formula & space group & system & method & remark & result \\
\hline
zircon (ZrSiO4) & - & complex of Y replacing Zr and a H interstitial, charge 0, C1 symmetry, local vibrational mode: the 4th highest of 4, a bend or wag of H across its bond to O, in a phonon gap & r2SCAN meta-GGA & the structure may be metastable in r2SCAN & KE(defect H)/KE(mode) 0.54; fraction of the mode's kinetic energy on one O atom 0.99 Å from the defect H atom 0.22; squared amplitude of the normalized mass-weighted eigenvector on a Si atom close to the defect 0.11; vibration angle of the defect's H atom with respect to the c-axis 24 ° \\
bare anatase TiO2(101) & - & ordered monolayer of the thiol C11H25NS (R-SH → RS* + H*, R = 11-aminoundecyl, H* on a surface anion), 3.45 molecules per nm², 2 per cell & optB88-vdW on rev-vdW-DF2 geometries & not checked against measurements; protons moved, so the layer isn't quite the equation's product & reaction energy per molecule relative to the uncoated surface and gas-phase molecules (negative = favorable) -2.13 eV \\
2H-tungsten diselenide & - & Ti replacing W, net spin 0 μB at charge 0 and 1 μB at charge -1 & r2SCAN meta-GGA & the spin is unsure; such barriers missed their lab check, and real ones can be far lower & Eb,p (classical, CC diagram, q = -1 before capture) 0.57 eV; Marcus activation energy for hole capture by the defect in charge state -1 0.45 eV \\
amorphous hydrogenated silicon with 10 at.% hydrogen content (simulated as H12Si108) & - & reaction Si-H + HCl → Si-Cl + H2 of one molecule with one Si-H bond, at one 1.5 Å bond picked as typical, with the attacked Si bonded to H at 1.50, Si at 2.33, Si at 2.35 and Si at 2.48 Å, and the leaving H to 1 Si & rev-vdW-DF2 on r2SCAN+rVV10 geometries & barely checked against measurements; a learned potential made the glass; probably about 0.2 eV too low, to judge by coupled cluster on molecules & reaction barrier measured from the molecule's most stable state beside the bond 0.14 eV \\
gas-phase proton-transfer reaction Ta(CH3)(NH2)2Cl2 + NH3 → Ta(NH2)3Cl2 + CH4 & - & - & PW6B95-D3(BJ)//ωB97X-D3(BJ) & the same calculation in ωB97M-V missed its lab check on activation energies & enthalpy of the singlet transition state relative to the separated reactants at 298 K 38.0 kJ mol⁻¹ \\
amorphous GaF3 & - & ligand transfer F* + SiHCl(CH3)2 → Cl* + SiHF(CH3)2, which hands Cl to a top Ga atom (originally bonded to 5 F), 1.39 nm² cell & ωB97M-V//r2SCAN+rVV10 & r2SCAN+rVV10 missed its lab check on barriers; one site of one small amorphous model & barrier height measured from the adsorbed state 0.25 eV; TS energy relative to separated reactants -0.35 eV; ETS − E_products(ads) 0.98 eV \\
HfO2 & Pca21 & Ti on Hf's site next to interstitial H, charge +2, spin 1/2, about C1 symmetry, nucleus: Ti with 7 O at 1.89 to 2.43 Å and 1 H at 2.33 Å, part of the defect, 2.07 Å from the atom with the most spin & r2SCAN on HSE06 geometries & transition-metal guests' couplings missed their lab check; the electron may be partly the host's own; the orbital term is left out, and may be large; in a test radical the isotropic part was over 25% off the all-electron value & axial component of the ⁴⁷Ti hyperfine tensor, (A∥ − a_iso)/2 0.19 MHz \\
bare Cu(110) & - & ordered monolayer of the carboxylic acid C11H5F17O2 (R-COOH → RCOO* + ½ H2, R = 1H,1H,2H,2H-perfluorodecyl), 2.79 molecules per nm², 1 per cell & rev-vdW-DF2 & this kind of calculation missed its lab check; such changes were mostly too negative; a thicker slab binds a little more weakly & ΔΦ 0.86 eV \\